Calculated properties

At the MACE-MPA-0 (machine-learned potential) level, Ba$_{2}$Pt$_{2}$In(010) surface (space group C2/c, #15) (9.3 Å slab) shows a surface energy of 0.6 J/m². At the revTPSS level, SrAg$_{2}$SeTe(11$\bar{2}$0) surface (space group P3m1, #156) (9.0 Å slab) (remark: doubtful: it includes the strain energy of another functional's geometry) shows a surface energy of 0.4 J/m². According to PET-OMAD-S (machine-learned potential), Pd$_{8}$Ag(100) surface (space group I4/mmm, #139) (8.3 Å slab) has a surface energy of 1.9 J/m². At the r²SCAN level, Cu$_{8}$Se(100) surface (space group I4/mmm, #139) (3.9 Å slab) shows a surface energy of 1.7 J/m². According to AM05, Ti$_{2}$Mo$_{3}$Si$_{4}$(100) surface (space group P2$_{1}$/c, #14) (12.3 Å slab) (remark: doubtful: it includes the strain energy of another functional's geometry) has a surface energy of 2.2 J/m². At the WC level, LiSrBi(100) surface (space group Pnma, #62) (4.0 Å slab) (remark: doubtful: it includes the strain energy of another functional's geometry) shows a surface energy of 0.6 J/m². At the r²SCAN level, Sc$_{5}$Al$_{3}$(110) surface (space group P4/mmm, #123) (11.0 Å slab) shows a surface energy of 1.3 J/m². According to r²SCAN, SrPdNiGa$_{5}$(010) surface (space group Imm2, #44) (10.7 Å slab) has a surface energy of 1.1 J/m². According to HSE, BaLa$_{2}$Co(11$\bar{2}$0) surface (space group P$\bar{3}$m1, #164) (6.1 Å slab) (remark: doubtful: it includes the strain energy of another functional's geometry) has a surface energy of 0.6 J/m². According to r2SCAN+SOC, Ta$_{4}$Ga$_{2}$N(100) surface (space group Pbam, #55) (10.8 Å slab) (remark: doubtful: it includes the strain energy of another functional's geometry) has a surface energy of 2.8 J/m². According to EAM (force field), AgAl$_{3}$(100) surface (space group Pmmn, #59) (8.7 Å slab) has a surface energy of 1.1 J/m². According to PET-OMAD-S (machine-learned potential), Au$_{5}$Zn$_{2}$(100) surface (space group C2/c, #15) (12.7 Å slab) has a surface energy of 1.3 J/m². At the rev-vdW-DF2 level, In$_{2}$STe$_{2}$(100) surface (space group Imm2, #44) (6.5 Å slab) (remark: doubtful: it includes the strain energy of another functional's geometry) shows a surface energy of 0.4 J/m². At the HSE level, the (11-20) surface of CsAcS2 (space group R-3m) (11.1 Å film) shows a surface energy of 0.6 J/m². At the vdW-DF level, La$_{2}$CoPtGe$_{4}$(110) surface (space group Amm2, #38) (4.6 Å slab) (remark: doubtful: it includes the strain energy of another functional's geometry) shows a surface energy of 1.1 J/m². According to EAM (force field), Co$_{5}$Ag$_{3}$(100) surface (space group Imm2, #44) (5.3 Å slab) has a surface energy of 1.5 J/m². At the EAM (force field) level, Pd$_{4}$Au$_{4}$Ag(100) surface (space group I4/mmm, #139) (12.7 Å slab) shows a surface energy of 1.5 J/m². At the r²SCAN level, the (110) surface of CaGaI3 (space group C2/m) (6.5 Å film) shows a surface energy of 0.2 J/m². At the HSE level, the (101) surface of BaRh2B2 (space group I4/mmm) (11.0 Å film) (remark: doubtful: it includes the strain energy of another functional's geometry) shows a surface energy of 1.5 J/m². At the r2SCAN+SOC level, Rb$_{2}$NaP(10$\bar{1}$0) surface (space group P6$_{3}$/mmc, #194) (4.6 Å slab) (remark: doubtful: it includes the strain energy of another functional's geometry) shows a surface energy of 0.2 J/m². At the r²SCAN level, the (11-20) surface of Ga5N2PAs2 (space group R3m) (3.6 Å film) shows a surface energy of 0.3 J/m². According to GGA-PBEsol, NbPd(101) surface (space group P4/mmm, #123) (11.5 Å slab) has a surface energy of 2.3 J/m². At the EAM (force field) level, ZrTiPd(100) surface (space group P4/nmm, #129) (7.9 Å slab) shows a surface energy of 1.6 J/m². At the OFR2 level, Y$_{2}$Rh$_{2}$Zn(010) surface (space group Immm, #71) (11.6 Å slab) (remark: doubtful: it includes the strain energy of another functional's geometry) shows a surface energy of 1.5 J/m². At the PET-OMat-S (machine-learned potential) level, PtSnSe(100) surface (space group Pca2$_{1}$, #29) (9.4 Å slab) shows a surface energy of 0.8 J/m². At the r²SCAN level, Mo$_{6}$Ag(010) surface (space group Fmmm, #69) (11.0 Å slab) shows a surface energy of 2.6 J/m². At the HSE level, the (110) surface of RuSbAs (space group P21/c) (12.4 Å film) (remark: doubtful: it includes the strain energy of another functional's geometry) shows a surface energy of 1.6 J/m². At the MACE-MPA-0 (machine-learned potential) level, the (110) surface of Ti5WMn4 (space group P4/mmm) (6.3 Å film) shows a surface energy of 2.3 J/m². At the DFT-LDA level, NiAu$_{6}$Cu$_{5}$(001) surface (space group Immm, #71) (17.9 Å slab) (remark: doubtful: it includes the strain energy of another functional's geometry) shows a surface energy of 1.8 J/m². At the DFT-LDA level, 2H-AlP(11$\bar{2}$0) surface (11.6 Å slab) (remark: doubtful: it includes the strain energy of another functional's geometry) shows a surface energy of 1.0 J/m². According to GGA-PBEsol, the (010) surface of NiV2Se4 (space group C2/m) (6.7 Å film) has a surface energy of 0.7 J/m². According to MACE-MPA-0 (machine-learned potential), the (11-20) surface of VW2CN2 (space group P-6m2) (7.1 Å film) has a surface energy of 2.4 J/m².